First-principles data

rev-vdW-DF2 gives the band of the Hf-O stretch of OH bonded to Hf (the lower in wavenumber of 2 such; one mode per cell) at the reacting site after the step O-HfCl2(OH)* + H2O → O-HfCl(OH)2* + HCl (earlier: HfCl4 binds at O-H and loses Cl as HCl, then H2O replaces the grafted group's Cl with OH, releasing HCl) on α-cristobalite SiO₂(101) slab bearing 4.9 single silanols (≡Si-OH) per square nanometer of surface (1.6 nm² supercell) (remark: such values missed their lab check in r2SCAN+rVV10; the product may have lower forms) a harmonic frequency of 552 cm^-1.
rev-vdW-DF2 gives the band of the antisymmetric deformation of CH3 bonded to Ga (mixed with the antisymmetric deformation of CH3 bonded to Ir; 4 modes per cell) at the reacting site after the step GaMe3 → GaMe2* + Me* on clean Ir(111) surface (1.0 nm² supercell) (remark: such values missed their lab check in r2SCAN+rVV10; the product may have lower forms) an intensity-weighted average harmonic wavenumber of 1378 cm^-1.